Calculated properties

HfTiCSe (P63mc, No. 186)
functional: r2SCAN
interband contribution to ε_2 at 3 eV: 8.2
interband contribution to ε_2 at 5 eV: 13

LaCu2Al3 (Cmcm)
functional: r2SCAN
interband contribution to ε_2 at 3 eV: 18
interband contribution to ε_2 at 5 eV: 8.4

Zr6Bi2P (P-62m, No. 189)
functional: r2SCAN
interband contribution to ε_2 at 0.5 eV: 43
interband contribution to ε_2 at 0.75 eV: 38
interband contribution to ε_2 at 1 eV: 26
interband contribution to ε_2 at 1.25 eV: 34
interband contribution to ε_2 at 1.5 eV: 32
interband contribution to ε_2 at 2 eV: 24

Pd4Au4Sn (I4/mmm, No. 139)
functional: r2SCAN
interband contribution to ε_2 at 0.5 eV: 64
interband contribution to ε_2 at 0.75 eV: 52
interband contribution to ε_2 at 1 eV: 34
interband contribution to ε_2 at 1.25 eV: 28
interband contribution to ε_2 at 1.5 eV: 22
interband contribution to ε_2 at 2 eV: 16

Hf8Rh2O (C2/m)
functional: r2SCAN
interband contribution to ε_2 at 0.5 eV: 74
interband contribution to ε_2 at 0.75 eV: 53
interband contribution to ε_2 at 1 eV: 41
interband contribution to ε_2 at 1.25 eV: 29
interband contribution to ε_2 at 1.5 eV: 25
interband contribution to ε_2 at 2 eV: 22

CaY4Pd5 (P4/mmm, No. 123)
functional: r2SCAN
interband contribution to ε_2 at 0.5 eV: 27
interband contribution to ε_2 at 0.75 eV: 11
interband contribution to ε_2 at 1 eV: 10
interband contribution to ε_2 at 1.25 eV: 15
interband contribution to ε_2 at 1.5 eV: 15
interband contribution to ε_2 at 2 eV: 7.8

YAg6In6 (Immm)
functional: r2SCAN
interband contribution to ε_2 at 0.5 eV: 63
interband contribution to ε_2 at 0.75 eV: 52
interband contribution to ε_2 at 1 eV: 41
interband contribution to ε_2 at 1.25 eV: 39
interband contribution to ε_2 at 1.5 eV: 35
interband contribution to ε_2 at 2 eV: 28

YPt3Al9 (R32, No. 155)
functional: r2SCAN
interband contribution to ε_2 at 0.5 eV: 18
interband contribution to ε_2 at 0.75 eV: 15
interband contribution to ε_2 at 1 eV: 11
interband contribution to ε_2 at 1.25 eV: 12
interband contribution to ε_2 at 1.5 eV: 14
interband contribution to ε_2 at 2 eV: 20

MgIrSi (Pnma, No. 62)
functional: r2SCAN
interband contribution to ε_2 at 3 eV: 10
interband contribution to ε_2 at 5 eV: 9.5

Sr2NiSbN (P4/mmm, No. 123)
functional: r2SCAN
interband contribution to ε_2 at 3 eV: 8.0
interband contribution to ε_2 at 5 eV: 5.6

omega-phase Zr
functional: r2SCAN
interband contribution to ε_2 at 3 eV: 19
interband contribution to ε_2 at 5 eV: 7.5

Sr2CaIr (Pnma)
functional: r2SCAN
interband contribution to ε_2 at 3 eV: 7.9
interband contribution to ε_2 at 5 eV: 3.1

Au3InSn (Pmmn, No. 59)
functional: r2SCAN
interband contribution to ε_2 at 0.5 eV: 118
interband contribution to ε_2 at 0.75 eV: 83
interband contribution to ε_2 at 1 eV: 54
interband contribution to ε_2 at 1.25 eV: 37
interband contribution to ε_2 at 1.5 eV: 27
interband contribution to ε_2 at 2 eV: 17

CsScCl3 (P63/mmc, No. 194)
functional: r2SCAN+rVV10
interband contribution to ε_2 at 3 eV: 0.21
interband contribution to ε_2 at 5 eV: 0.28

TiNb2Ga4 (I4/mmm, No. 139)
functional: r2SCAN
interband contribution to ε_2 at 3 eV: 18
interband contribution to ε_2 at 5 eV: 11

SrPa4O10 (I4/mmm, No. 139)
functional: r2SCAN
interband contribution to ε_2 at 3 eV: 0.14
interband contribution to ε_2 at 5 eV: 4.9